First-principles data

Formula	Space group	System	Functional	Remark	Result	expt.
Zr monomer at an A step (square microfacet) on Ir(111)	-	-	r2SCAN+rVV10	this method missed its lab check on metal adatoms	adsorption energy at the base of the step, with respect to an isolated atom (negative means binding) -9.275 eV	-
Rh	Fm-3m	(210) surface, unreconstructed, vicinal to (110)	RPBE on rescaled PBEsol geometries	not checked against measurements	workfunction 4.42 eV	Rh (Fm-3m): work function = 4.98 eV (thermionic emission)
rhombohedral LaAlO3	R-3c	Ca on La's site, in its lowest form at each charge	HSE	rough, as the host's stress is far from linear; the supercell may bias an open shell's anisotropy; it may have changed its form; not checked against measurements	CTL (+1/0) from the valence band edge at +1% strain, [100] uniaxial loading, most favourable orientation 0.116 eV	-
cluster of 6 Zn atoms on a MoSe2 monolayer	-	lowest form found, unreacted with the surface	rev-vdW-DF2	the same calculation in r2SCAN+rVV10 missed its lab check; a larger cell may hold a lower, longer shape	E_b = [n E_adatom/slab − E_cluster/slab − (n − 1) E_slab]/n 0.21 eV; ΔE for detaching one adatom to infinite separation on the surface 0.45 eV; ΔE per atom relative to bulk metal 0.73 eV; E_b = (E_slab + n E_atom − E_cluster/slab)/n 0.37 eV; fragmentation energy into adsorbed clusters of 4 and 2 atoms 0.61 eV; fragmentation energy into adsorbed clusters of 3 and 3 atoms 0.51 eV	-
amorphous In-Ga-Zn oxide (In:Ga:Zn = 4:1:1)	-	O atom (bonded to 2 In, 1 Ga and 1 Zn; 2.90 Å from the defect) at interstitial H (charge +1; as a hydroxyl; nearest metals In at 2.5 Å, In at 2.6 Å, In at 2.6 Å, In at 2.7 Å and Ga at 2.8 Å)	LAK on r2SCAN geometries	such values missed their lab check; a learned potential made the glass	C_Q(¹⁷O) -2.03 MHz	-
GaN(10-10), with one OH on each top Ga and one H on each top N	-	band of the antisymmetric Ga-N stretch of NH bonded to three Ga (mixed with the Ga-O stretch of OH bonded to Ga; 11 modes per cell), 1.0 nm² cell	r2SCAN+rVV10	less sure, as it couples to atoms that were held	harmonic wavenumber of the lowest mode in the band 567 cm⁻¹; position of the band's highest-lying mode in the harmonic approximation 624 cm⁻¹	-
free monolayer of h-BN	-	one impact of a neutral 15 eV Ar atom, incident along the normal, aimed at a point 0.1 Å from the middle of the widest gap between the top atoms, on a line that passes 1.35 Å from N at the top and 1.38 Å from B at the top, slab at 0 K	r2SCAN molecular dynamics	one trajectory, not a mean	kinetic energy of the remaining atoms at the end of the simulation (152 fs) 7.17 eV; potential energy change at the end of the simulation (152 fs) 6.17 eV; accumulated damping loss E_damp to the surrounding solid at the last time step (t = 152 fs) 0.41 eV	-
gaseous V(N(CH3)2)4	-	-	ωB97M-V//ωB97X-D3(BJ)	-	spin multiplicity of the ground state 2	-
bare Ag(111)	-	ordered monolayer of the sulfonic acid C4H10O3S (R-SO3H → RSO3* + ½ H2, R = butyl), 3.97 molecules per nm², 2 per cell	rev-vdW-DF2	not checked against measurements	monolayer formation energy per molecule from the uncoated substrate and the vapor (negative values favorable) -1.09 eV; area-normalized reaction energy with respect to the uncoated substrate and the vapor (negative values favorable) -4.3 eV/nm²; substrate workfunction (WF) before SAM deposition 4.80 eV	-
TaN	P-6m2	cleavage fracture along a (10-10) sheet of B_i defects, WC-type structure, 2.95 B per nm² or 1 per 4 primitive cells of the plane, neutral cell, cut between atomic planes 1.70 Å apart, with N outermost on one side and Ta on the other, with B on the relaxed surface after cleaving	r²SCAN	r2SCAN probably overstates the clean faces' magnetism; the clean faces are a reconstruction, which may need heat to form	workfunction (of the face with B, on the side cut with Ta outermost) 4.04 eV	-
splitting of chemisorbed C2H4 into adsorbed CH2CH and a hydrogen adatom on Al-terminated NiAl(100)	-	-	rev-vdW-DF2	not checked against measurements	reaction energy for separately adsorbed reactants and products 0.12 eV	-
Ga-Zn-O in the amorphous phase (Ga:Zn at. ratio 5:1)	-	O atom (bonded to 3 Ga; 3.19 Å from the defect) at an O vacancy holding two H (charge 0; as two H on metals; the missing O was bonded to 3 Ga; nearest metals Ga at 1.7 Å, Ga at 1.9 Å, Ga at 2.1 Å, Zn at 2.9 Å and Ga at 3.0 Å)	r²SCAN	such values missed their lab check; a learned potential made the glass	C_Q(¹⁷O) 5.93 MHz; asymmetry parameter η of the electric field gradient tensor 0.37	-
gaseous CH2FCH=CH2	-	name: 3-fluoropropene	binary-encounter-Bethe (BEB) theory on G0W0 levels//ωB97X-D3(BJ)	this method missed its lab check	maximum total electron-impact ionization cross section 8.64 Å²	-
bare Ru(0001)	-	surface Ru atom (bonded to 9 Ru, and to C of the adsorbate; 0.1 Å above the adsorbate-free surface's top heavy atom) beside intact adsorbed 2,2,6,6-tetramethyl-3,5-heptanedione (enol), coverage 0.63 per nm²	r2SCAN on r2SCAN+rVV10 geometries	-	Bader charge on Ru in the ground state 0.06 e; net Bader charge of the core-ionized ruthenium atom, core-hole charge included -0.23 e	-
the gas-phase protolysis MoO2Br2 + CH3SH → MoO2(CH3S)Br + HBr	-	-	transition-state theory with Eckart tunneling on CCSD(T)//ωB97X-D3(BJ)	the same calculation in ωB97M-V missed its lab check on rates; its basis overbinds saddles with such heavy atoms, so the barrier is probably too low	log10 k at 100 °C (high-pressure limit, k in cm³ molecule⁻¹ s⁻¹) -23.0; log10 k at 200 °C (high-pressure limit, k in cm³ molecule⁻¹ s⁻¹) -21.2; log10 k at 300 °C (high-pressure limit, k in cm³ molecule⁻¹ s⁻¹) -20.0; log10 k at 400 °C (high-pressure limit, k in cm³ molecule⁻¹ s⁻¹) -19.2	-
wurtzite AlN	-	(Li_Al–Ga_Al) defect complex, charge -1, spin 1/2, about Cs symmetry, nucleus: N with 3 Al at 1.88 to 1.89 Å and 1 Ga at 1.97 Å, 2.97 Å from the atom with the most spin	DD-PBE0 on HSE06 geometries	-	a_iso(¹⁴N) 3.38 MHz; ¹⁴N dipolar HFCC A_dip (A∥ = A_iso + 2A_dip) 2.49 MHz; C_Q(¹⁴N) 1.11 MHz; Voronoi spin population of the atom 0.043 electrons	-
reaction Ru(chd)(CO)3* → Ru(cyclo[CH2CHCHCHCHCH])(CO)3* + H* on Al-terminated RuAl(100) precovered with 1.2 chd per nm²	-	1.61 nm² cell, chd: 1,3-cyclohexadiene	r2SCAN+rVV10//rev-vdW-DF2	the same calculation in rev-vdW-DF2 missed its lab check on clean surfaces' barriers	activation energy (E_a) relative to the adsorbed reactant state 1.42 eV	-
ordered Hf0.5Zr0.5O2	Pc	Au_Hf defect, polar orthorhombic phase, Hf and Zr in alternate (001) planes, charge -2, spin 1/2, about C1 symmetry, nucleus: O with 1 Hf at 2.01 Å, 1 Zr at 2.10 Å and 1 Au at 2.16 Å, 2.16 Å from the atom with the most spin	HSE	-	isotropic ¹⁷O hyperfine constant A_iso -71.2 MHz; anisotropic ¹⁷O hyperfine coupling constant b (A∥ = a + 2b) -18.7 MHz; C_Q(¹⁷O) -4.12 MHz; η_Q 0.66; Voronoi spin population of the atom 0.115 electrons; s-projected spin magnetization within the atom's PAW sphere 0.009 electrons	-
gaseous SeCl(NCO)	-	name: chloro(isocyanato)selenium	G0W0@ωB97X-D3(BJ)//ωB97X-D3(BJ)	-	binding energy of occupied level 7 counted down from the HOMO, degenerate levels counted once 17.1 eV; binding energy of occupied level 8 counted down from the HOMO, degenerate levels counted once 18.1 eV	-
OH-terminated amorphous SiO2 (4.1 OH nm⁻²)	-	reaction O-H* + O-SiMe(OMe)2* → (O)2SiMe(OMe)* + MeOH (later ligand exchange; following O-H* + SiMe(OMe)3 → O-SiMe(OMe)2* + MeOH; the grafted Si is bonded to one O of the surface), 1.45 nm² cell	r2SCAN+rVV10	one patch of a glass that a learned potential made	lower bound on the imaginary frequency of the transition state 712 cm⁻¹	-
reaction Ti(N(CH3)2)* + H* → Ti* + HN(CH3)2* on Si/Ti-terminated Ti5Si3(0001)	-	-	r2SCAN+rVV10//rev-vdW-DF2	the same calculation in rev-vdW-DF2 missed its lab check; run without spin, with rev-vdW-DF2's change with spin added; the program warned about an electronic state; the saddle is only one stage's, and another may be higher; DFT didn't follow the whole path	activation barrier with respect to the separately adsorbed reactants 2.08 eV	-
3C-SiC	-	Pb_C defect, charge +3, 3 unpaired electrons, no free-carrier scattering	r2SCAN + T-matrix and Boltzmann transport	this method missed its lab check on dopants that give free carriers; the defect's scattering is probably a little low; leaves out scattering by the defect's spin or reorientation	lattice thermal conductivity at 300 K for a defect concentration of 1 × 10¹⁷ cm⁻³ 502 W m⁻¹ K⁻¹; phonon heat conductivity for 1 × 10¹⁸ defects per cubic centimetre at 300 K 480 W m⁻¹ K⁻¹; lattice thermal conductivity at 300 K for a defect concentration of 1 × 10¹⁹ cm⁻³ 368 W m⁻¹ K⁻¹; lattice thermal conductivity at 300 K for a defect concentration of 1 × 10²⁰ cm⁻³ 149 W m⁻¹ K⁻¹	-
Ta2C	P-3m1	dissolved Sn, rich limits set by the pure elements or spontaneous vacancies, ignoring other compounds	RPBE on r2SCAN geometries	not checked against measurements	Q_int (equilibrium, Ta-rich, from the most stable site) 8.20 eV; Q_int (equilibrium, C-rich, from the most stable site) 9.19 eV	-
monoclinic ZrO2	P21/c	Se_O defect, charge +1, spin 1/2, on the O site with 3 Zr at a mean 2.09 Å, about C1 symmetry, nucleus: Se with 2 O at 2.42 to 2.58 Å and 4 Zr at 2.52 to 2.95 Å, part of the defect and with the most spin	PBEsol on HSE06 geometries	this charge is never the stable one; the isotropic part lacks core polarization; in a test radical the isotropic part was over 25% off the all-electron value	A_iso(⁷⁷Se) 20.7 MHz; anisotropic ⁷⁷Se hyperfine coupling constant b (A∥ = a + 2b) 280 MHz	-
freestanding (100)-oriented HfO2 thin film 6 cation layers thick, cut from the ferroelectric orthorhombic Pca2_1 phase	-	polar axis c, 1×2 cell, bare, doped with 1 Ta for Hf and 1 N for O per 51 Å² cell, dopants in the second cation layer	r2SCAN+rVV10	not checked against measurements; the doped film is only metastable	mean Ta ECoN 5.4; mean distance from Ta to its bonded neighbours 1.996 Å; mean Bader charge q_B of tantalum 2.85 e; mean cation-only coordination number of N 4; mean distance from N to its bonded neighbours 2.170 Å; mean Bader charge q_B of nitrogen -1.63 e	-
Ge DB with Ge_2O backbonding near the HfO2/Ge(001) interface	-	0.4 Å into the Ge from interface 2, the lower (001) face of Ge against HfO2, total charge 0, reaction: Ge• + HF → Ge-F + H	LC-ωPBE	one path at one site in one model; may include a change elsewhere in the stack; not checked against measurements	reaction energy ΔE_r with non-interacting reactants and non-interacting products 1.28 eV	-
gaseous AlC4Cl2H10N in the saturated vapor over solid Al2(NHtBu)2Cl4	-	molecular crystal, space group P21/c, 2 formula units per primitive cell, hypothetical packing copied from the Ga analogue	r2SCAN+rVV10//rev-vdW-DF2	the same calculation in rev-vdW-DF2 missed its lab check on differences between like compounds; melting and decomposition are ignored; a very soft mode may overstate the entropy and pressure	y_i at T_sat(1 Torr) 1.3e-11	-
amorphous CoSi	-	melt-quenched, begun with parallel moments	GGA-PBEsol	a learned potential made the glass	DOS at the Fermi level 0.56 states/(eV atom); energy above the P213 crystal 0.273 eV/atom	-
Si(001)-2×1 surface with a single subsurface P atom beneath the reactive site, otherwise clean	-	reaction SiH2Cl* → SiH2* + Cl* (decomposition of an adsorbed fragment; the group's Cl moves to a surface Si atom that is three or more bonds from its site, and its Si atom bonds to a surface Si atom that is two bonds from its site) at the two atoms of one dimer (Si-SiH2Cl and Si-Cl), 2.36 nm² cell	rev-vdW-DF2//r2SCAN+rVV10	not checked against measurements; the reference surface relaxed to a lower form	reaction energy (negative = exothermic) -0.86 eV	-
In-Ga-O in the amorphous phase (In:Ga at. ratio 2:1)	-	O atom (neighbours Ga at 1.90 Å (which has 5 O), In at 2.10 Å (4 O), In at 2.25 Å (6 O); 2.46 Å from the defect) at an O vacancy with one H 4.1 Å away (charge -1; as H on metal; the missing O was bonded to 1 In and 2 Ga; the metals nearest to the vacant site are In at 1.6 Å, In at 1.6 Å, In at 2.9 Å, In at 3.2 Å and Ga at 3.5 Å)	LAK on r2SCAN geometries	such values missed their lab check; a learned potential made the glass; metals trap two of the electrons, and in HSE06 such forms are almost never as stable as charge +1	C_Q(¹⁷O) 3.81 MHz; asymmetry parameter η of the electric field gradient tensor 0.67	-
H-terminated Ge(100)-(2×1) with one H per dimer atom	-	reaction Ge-H* + Hf(NMe2)4 → Ge-NMe2* + HfH(NMe2)3 (ligand's swap with surface hydrogen), 1.28 nm² cell	ωB97M-V//r2SCAN+rVV10	not checked against measurements; a lower path may exist	E_a,fwd, largest local-minimum-to-saddle rise 1.05 eV; relative energy of the transition state (zero = separated reactants) 0.25 eV; E_rev‡, largest minimum-to-saddle rise 0.36 eV	-
protonolysis reaction MoF5(g) + CH3OH(g) → Mo(CH3O)F4(g) + HF(g)	-	-	transition-state theory with Eckart tunneling on PW6B95-D3(BJ)//ωB97X-D3(BJ)	the same calculation in ωB97M-V missed its lab check on rates; overstated, as the saddle lies below the reactants	log10 k at 100 °C (high-pressure limit, k in cm³ molecule⁻¹ s⁻¹) -12.6; log10 k at 200 °C (high-pressure limit, k in cm³ molecule⁻¹ s⁻¹) -13.0; log10 k at 300 °C (high-pressure limit, k in cm³ molecule⁻¹ s⁻¹) -13.2; log10 k at 400 °C (high-pressure limit, k in cm³ molecule⁻¹ s⁻¹) -13.3	-